Simulation summary

Formula  Symmetry  System  Method  Remark  Result
Ir2HgO6  P-31m  neutral Ir vacancy, 27-atom cell  SCAN  doubtful: the cells may be in different spin or electronic states, so their differences needn't come from the stated change  electronic density of states near the Fermi level (within about 0.4 eV) 0.558 states/eV per atom; spin polarisation in the vicinity of the Fermi level 5.76 %; total spin magnetic moment of the cell 1.248 Bohr magnetons; largest atomic spin magnetic moment 0.322 Bohr magnetons
BaIrPdIn2  P4/nmm  neutral In vacancy (4-fold site), periodic cell with 30 atoms  HSE06  -  electronic density of states near the Fermi level (within about 0.4 eV) 0.409 states/eV per atom
Ni4InSn6  I-42m  -  optB86b-vdW  -  electronic density of states near the Fermi level (within about 0.4 eV) 0.522 states/eV per atom
Cu3Sn  P63/mmc  W incorporated on the Cu sublattice, 1 in every 18 substituted  r²SCAN  -  electronic density of states near the Fermi level (within about 0.4 eV) 0.340 states/eV per atom
A15 V3Ni  -  Zr incorporated on the vanadium sublattice, 1 in every 24 substituted  HSE06  -  electronic density of states near the Fermi level (within about 0.4 eV) 0.775 states/eV per atom
CoAg  P-3m1  Fe incorporated on the Co sublattice (3-fold site), 25% Fe-doped  OFR2  -  electronic density of states near the Fermi level (within about 0.4 eV) 0.746 states/eV per atom; spin polarisation in the vicinity of the Fermi level -60.27 %; total spin magnetic moment of the cell 8.232 Bohr magnetons; largest atomic spin magnetic moment 2.831 Bohr magnetons
SnGe  C2/m  -  r²SCAN  -  electronic density of states near the Fermi level (within about 0.4 eV) 0.040 states/eV per atom
Au3Cu5Sn8  P-3m1  -  HSE06  -  electronic density of states near the Fermi level (within about 0.4 eV) 0.290 states/eV per atom
Pt3Al  P4/mbm  Sn incorporated on the Pt sublattice (site 3 of 3), 1 in every 24 substituted  HSE12s  -  electronic density of states near the Fermi level (within about 0.4 eV) 0.333 states/eV per atom
TaMoS2Se2  Pmc21  neutral S vacancy (next to 1 Mo and 2 Ta), 24-atom cell  rVV10  -  electronic density of states near the Fermi level (within about 0.4 eV) 0.453 states/eV per atom
Nb2AlC MAX phase  P63/mmc  -  PBEsol  -  electronic density of states near the Fermi level (within about 0.4 eV) 0.357 states/eV per atom
Ca2LaSe3  P-3m1  S incorporated on the Se sublattice (next to 3 Ca and 3 La), 1 in every 12 substituted  r²SCAN  -  electronic density of states near the Fermi level (within about 0.4 eV) 0.287 states/eV per atom
LaIrAl6  P4/mmm  neutral Al self-interstitial, periodic cell with 32 atoms  vdW-DF-cx  -  electronic density of states near the Fermi level (within about 0.4 eV) 0.327 states/eV per atom
La6Ni4N6SbP3  Amm2  -  r2SCAN+rVV10  -  electronic density of states near the Fermi level (within about 0.4 eV) 0.321 states/eV per atom
Au2Ag2GaSn7  Cm  close pair  PBEsol  -  electronic density of states near the Fermi level (within about 0.4 eV) 0.426 states/eV per atom
Co2HfSi2  I4/mmm  As incorporated on the Co sublattice, 1 in every 10 substituted  r²SCAN  -  electronic density of states near the Fermi level (within about 0.4 eV) 0.516 states/eV per atom